Computed values

| compound | space group | system | method | remark | result |
|---|---|---|---|---|---|
| niobium disilicide | P6₂22, no. 180 | Znᵢ | optB86b-vdW on r²SCAN geometries | not checked against measurements | solution energy (against bulk Zn) 3.26 eV |
| Ni2Si | Pnma | He migration by the interstitial mechanism, in the fastest direction, along [010] | r²SCAN+rVV10 + harmonic transition-state theory on rescaled r²SCAN geometries and vibrations | not checked against measurements; an unconverged hop may be higher; most of the impurity would be trapped at vacancies, so a measured diffusivity would be lower | log10 of the diffusivity in m²/s (100 °C) -11.0; log10 of the diffusivity in m²/s (400 °C) -8.7; log10 of the diffusivity in m²/s (800 °C) -7.6; activation energy of diffusion (Arrhenius slope at 400 °C) 0.38 eV; log10 of the diffusion prefactor D0 in m²/s (400 °C) -5.9 |
| the gas-phase protolysis Cu(dmap)2 + HCOOH → Cu(HCOO)(dmap) + Hdmap | - | Hdmap: 1-dimethylamino-2-propanol, dmap: 1-dimethylamino-2-propoxide | ωB97X-D3(BJ) | - | Cu-O distance (new bond in the first product) 2.01 Å; Cu-O Mayer bond order (new bond in the first product) 0.99; Hirshfeld charge on the Cu in the first product 0.62 e; H-O distance (new bond in the second product) 0.97 Å; H-O Mayer bond order (new bond in the second product) 0.96 |
| amorphous HfO₂ bearing 6.7 OH groups per square nanometer | - | surface O atom (bonded to H and Hf, and to Hf of the adsorbate; accepting an H bond from O, donating an H bond to O; 2.5 Å below the adsorbate-free surface's top heavy atom; one of 2 alike) beside the adsorbed product of the step O-H* + O-Hf(NMe2)3* → (O)2Hf(NMe2)2* + HNMe2 (earlier: Hf(NMe2)4 binds at O-H and loses NMe2 as HNMe2), coverage 0.84 per nm² | r²SCAN on r²SCAN+rVV10 geometries | one small patch, and a learned potential made the glass; the product may have lower forms | Bader charge of O (ground state) -1.32 e; Bader charge of O (with the core hole, counting its charge) -0.84 e; range of the initial-state O 1s shifts over the like atoms (highest less lowest) 0.06 eV |
| bare InAs(110) | - | etch step HCl(g) → Cl (on 1 In) + H (on 1 As) (HCl splitting its H-Cl bond, starting over In and As), 1.57 nm² cell | r²SCAN+rVV10 | not checked against measurements | adsorption energy before reaction (negative if bound) -0.57 eV; reaction energy (from the separated reactants to the product) -1.03 eV; energy of the same dissociation (from the separated reactants to its lowest product found, which may be bonded otherwise than in the equation) -1.21 eV |
| wurtzite zinc oxide | - | N_{O}–Liᵢ, charge 0, Cs symmetry, local vibrational mode: the highest of 6, shared by the defect's Li and N | r2SCAN | its lab check passed, but had no case like this | isotope shift of the harmonic wavenumber (¹⁵N in place of ¹⁴N at the defect's N) -13.1 cm-1; isotope shift of the harmonic wavenumber (⁶Li in place of ⁷Li at the defect's Li) 18.8 cm-1 |
| palladium silicide (101̄0) | P6̄2m, no. 189 | Fe2P-type structure, 16.8 Å slab, relaxed in the 1×1 cell, cut between atomic planes 1.49 Å apart, with Pd and Si outermost on one side and Pd on the other, on the side cut with Pd outermost, for the outermost Pd atom | r2SCAN | may depend on the slab's thickness; the slab may have begun to change phase, so it may depend on the thickness | outward displacement from the bulk site 0.40 Å; lateral displacement from the bulk site 0.52 Å; Bader charge -0.47 e; shortest Pd-Si distance 2.398 Å |
| tungsten carbide | P6̄m2, no. 187 | S at a vacancy trap on the W sublattice, S next to 2 C, including the vacancy's formation, S taken from S2 gas, removed W referred to the pure element | r²SCAN+rVV10 on rescaled r²SCAN geometries | not checked against measurements | solution energy (without zero-point energy) 6.16 eV; solution energy (with zero-point energy from r2SCAN) 6.19 eV |
| 4H-SiC | P63mc | Ga on Si's site next to interstitial O, 4H polytype, charge 0, Cs symmetry, local vibrational mode: the 2nd highest of 2, mostly of atoms other than the defect's O | PBEsol at r²SCAN's lattice | - | harmonic wavenumber 990 cm-1 |
| gas-phase dissociation ScH(iPr)2 → ScH(iPr) + iPr | - | - | B2GP-PLYP-D3(BJ)//ωB97X-D3(BJ) | not checked against measurements | bond dissociation energy at 0 K 2.70 eV |
| arsenic triselenide | C2/m, no. 12 | Alᵢ | DD-RSH-CAM + a hydrogenic model with r²SCAN's band mass | a lower state may be missing; this method missed its lab check | transition level above valence band (+1/0) 0.94 eV; transition level below conduction band (+1/0) 0.00 eV |
| gas-phase reaction CF2C(OH)CHC(CF3)OH → CF2CCHC(CF3)O + H2O | - | - | optB88-vdW//PBE0-D3(BJ) | the same calculation in ωB97M-V missed its lab check on main-group barriers | activation enthalpy at 298 K (one step) 151.0 kJ/mol |
| ordered Hf₀.₅Zr₀.₅O₂ | Pc, no. 7 | Ta_{Hf}–Oᵢ, polar orthorhombic phase, Hf and Zr in alternate (001) planes, charge -2, spin 1/2, about C1 symmetry, nucleus: O with 1 Ta at 2.03 Å, 1 Hf at 2.12 Å and 1 Zr at 2.18 Å, 2.03 Å from the atom with the most spin | r²SCAN on HSE06 geometries | - | quadrupole coupling eQVzz/h of ¹⁷O 2.33 MHz; net spin on the atom (in its Voronoi cell) 0.044 electrons |
| Ge(100)-(2×1), with one H on each dimer atom | - | etch step (*Ge)2(*GeH)Ge• + SF4(g) → (*Ge)2(*GeH)GeF + SF3(g) (the dangling bond taking F from SF4), 1.28 nm² cell | r²SCAN+rVV10 | - | zero-point correction to the activation barrier (from the adsorbed state) -0.03 eV; zero-point correction to the transition-state energy (relative to the separated reactants) -0.04 eV; zero-point correction to the adsorption energy before reaction -0.01 eV |
| gas-phase protolysis MnCp2 + CH3CH2OH → Mn(CH3CH2O)Cp + CpH | - | - | r²SCAN-D4//ωB97X-D3(BJ) | the same calculation in ωB97M-V missed its lab check on activation energies; the saddle lies below the separated products; a ground state's spin is unsure | activation enthalpy at 298 K (from separated reactants, sextet path) 3.2 kJ/mol |
| short-circuited VN(001)/PbZr₀.₅Ti₀.₅O₃(001)/VN(001) heterostructure with PbZr₀.₅Ti₀.₅O₃ in the tetragonal P4mm phase | - | 17 cation planes thick, ending in (Zr,Ti)O2, ordered alloy, rock-salt VN strained to fit the film, abrupt single-domain model, at the interface that the polarization points toward | r²SCAN+rVV10 | not checked against measurements | areal density of contacts from the film's O to the electrode's V 12.6 per nm²; shortest length of contacts from the film's O to the electrode's V 2.18 Å; mean length of contacts from the film's O to the electrode's V 2.18 Å; areal density of contacts from the film's Ti to the electrode's V 12.6 per nm²; shortest length of contacts from the film's Ti to the electrode's V 2.78 Å; mean length of contacts from the film's Ti to the electrode's V 2.78 Å |